{"formula": "YSi3", "sg": "I4/mmm", "case": "Gd substituting for Y (site 1 of 2), 1 in 8", "xc": "HSE06", "substitution energy [eV]": 0.11}
{"formula": "K2CaSnO4", "sg": "P2/m", "case": "F substituting for O (next to 1 Ca and 2 Sn), 1 in 16", "xc": "r2SCAN", "substitution energy [eV]": -0.02}
{"formula": "WMo3Se8", "sg": "P-6m2", "case": "Sc substituting for W, 1 in 4", "xc": "LDA", "remark": "doubtful: it includes the strain energy of another functional's geometry", "substitution energy [eV]": -0.63}
{"formula": "FeHf6Te2", "sg": "P31m, #157", "case": "P-for-Te substitution, 1 of 6 replaced", "xc": "HSE06", "remark": "doubtful: it includes the strain energy of another functional's geometry", "substitution energy [eV]": -1.35}